Simulation summary

Compound & Symmetry & System & Theory & Remark & Result \\
\hline
monoclinic SnGe4 & Cm & - & HSE06 & - & near-Fermi-level density of states (DOS, window half-width ≈ 0.4 eV) 0.017 states/eV per atom \\
tetragonal MgScHfFe & P4mm & neutral Mg vacancy, 32-atom simulation cell, with respect to the elemental phases & r²SCAN & - & defect formation enthalpy ΔHf 0.82 eV \\
monoclinic InAlS2 & C2 & (100) surface, 15.0 Å thick film & optB88-vdW & - & electron affinity 3.48 eV \\
ZrTa8Nb2 & C2/m & (001) surface, 14.3 Å film & HSE06 & - & computed band gap Eg 0.00 eV \\
VMo3Ge8 & Immm & - & mBEEF & doubtful: it includes the strain energy of another functional's geometry & E_form -0.19 eV per atom \\
orthorhombic LuScS2Br2 & Pmm2 & two-dimensional (2D) nanosheet, 1L nanosheet & MACE-MPA-0+D3(BJ) (machine-learned potential) & - & E_form -2.08 eV per atom \\
tetragonal Zn2GeSiN4 & I-42m & neutral Si antisite on the Ge site, 40-atom simulation cell, with respect to the elemental phases & MACE-MPA-0 (machine-learned potential) & - & defect formation enthalpy ΔHf -2.05 eV \\
monoclinic TiPtS3Se & Cm & neutral Pt vacancy, supercell size: 36 atoms & r²SCANh+SOC & - & computed maximum bandgap in the neighbourhood of the Fermi energy 1.072 eV; computed ε(lowest unoccupied) − ε(highest occupied) 1.072 eV \\
HfNbCrN3 & C2/m & - & HSE06 & not the ground state & near-Fermi-level density of states (DOS, window half-width ≈ 0.4 eV) 0.212 states/eV per atom; spin polarization near EF 31.77 %; largest on-site spin moment 3.120 Bohr magnetons \\
trigonal Ba3Ti2MoO9 & P-3m1 & neutral O vacancy (next to 1 Mo and 1 Ti), 30-atom simulation cell, with respect to the elemental phases & HSE06 & doubtful: it includes the strain energy of another functional's geometry & defect formation enthalpy ΔHf 5.54 eV \\
trigonal Ga3AlN2As2 & P3m1 & Se at the As position (next to 1 Al and 3 Ga), 1 in every 8 substituted & PBEsol & - & energy of substitution -0.41 eV \\
YScInN3 & Pmmn & (010) surface, 11.8 Å film & PBEsol & - & electron affinity 2.81 eV \\
tetragonal Li2HgBr4 & P-42m & Ga at the Hg position, 1 in every 4 substituted & PBEsol+D3(BJ) & doubtful & net magnetic moment of the simulation cell (spin only) 0.380 Bohr magnetons; largest on-site spin moment 0.059 Bohr magnetons \\
orthorhombic BaAu2VSe4 & I222 & - & HSE06 & - & largest on-site spin moment 1.219 Bohr magnetons \\
O3-NaCoO2 & R-3m & (11-20) surface, 8.7 Å thick film & r²SCAN & doubtful: the run may have ended in a false, metastable or unconverged electronic or spin state & valence band maximum below the vacuum level 4.33 eV \\
trigonal SnGe2Te3 & P3m1 & two-dimensional (2D) nanosheet, 1L nanosheet & r²SCAN+rVV10 & - & computed band gap Eg 0.00 eV \\